trigonal Ho2ZnIn3 (P3m1, trigonal) | r²SCAN | ΔHf: -0.54 eV per atom
monoclinic AgCuSb2Se4 (P2_1/m, monoclinic) | HSE06 | calculated Eg: 1.23 eV